Cu adatom on free-standing monolayer h-BN
functional: r²SCAN+rVV10 + SOC
remark: such values missed their lab check
transition level above valence band (+1/0): 0.71 eV
transition level relative to the vacuum level (+1/0): -5.33 eV
transition level above valence band (0/-1): 4.08 eV
transition level relative to the vacuum level (0/-1): -1.96 eV

5-atom Cu cluster on the Co(0001) surface, most stable flat-lying geometry
functional: RPBE
shortest Cu-Cu distance within the cluster: 2.53 Å
shortest distance to a surface Co atom: 2.47 Å
net Bader charge on the cluster: -0.10 e
net Hirshfeld spin moment on the cluster: 0.5 μB
adhesion energy against the free cluster frozen in this shape (positive if bound): 6.59 eV

the gas-phase dissociative ionization e⁻ + B(CF3)Cl2 → B(CF3)Cl + Cl⁺ + 2 e⁻
functional: r²SCAN-D4//ωB97X-D3(BJ)
remark: not checked against measurements
thermochemical threshold energy at 0 K: 18.15 eV

bare Mo(110) facet, reaction F* + H* → HF (ligand's removal by adsorbed hydrogen; following HF → F* + H*), surface cell area 1.12 nm²
functional: rev-vdW-DF2//r²SCAN+rVV10
remark: not checked against measurements
reaction energy (to the separated products): 2.00 eV
reaction energy (to the adsorbed products, before desorption): 1.69 eV
desorption energy of the gaseous product: 0.31 eV

OH at the Se site of a free-standing CdI2-type (1T) HfSe2 monolayer
functional: r²SCAN+rVV10
remark: such values missed their lab check
transition level above valence band (+1/-1): 0.81 eV
transition level below conduction band (+1/-1): 0.14 eV
transition level relative to the vacuum level (+1/-1): -5.09 eV

amorphous InGaZnO4 (cooled at 270 K/ps), O atom (bonded to 2 In and 1 Ga; 3.09 Å from the defect) at an O vacancy holding one H (charge -1; as H on metal; the missing O was bonded to 2 In and 1 Zn; nearest metals In at 1.9 Å, In at 2.0 Å, In at 2.6 Å, Ga at 3.2 Å and Ga at 3.3 Å)
functional: LAK on r²SCAN geometries
remark: such values missed their lab check; a learned potential made the glass; metals trap two of the electrons, and in HSE06 such forms are almost never as stable as charge +1; includes a lasting rearrangement of the glass
quadrupole coupling C_Q of ¹⁷O: 4.56 MHz

bond-breaking step that turns adsorbed CH3CH2CHC into adsorbed CH3CHCHC plus hydrogen adatom on Al/Sc-terminated Al3Sc(111)
functional: rev-vdW-DF2
remark: this method missed its lab check
activation barrier from the adsorbed reactant: 0.61 eV

gaseous HfCl3(SMe), name: trichloro(methanethiolato)hafnium
functional: B2GP-PLYP-D3(BJ)//ωB97X-D3(BJ)
remark: not checked against measurements
vertical ionization energy: 9.76 eV
adiabatic ionization energy: 9.21 eV
vertical electron affinity: 0.39 eV
adiabatic electron affinity: 0.93 eV
anion vertical detachment energy: 1.80 eV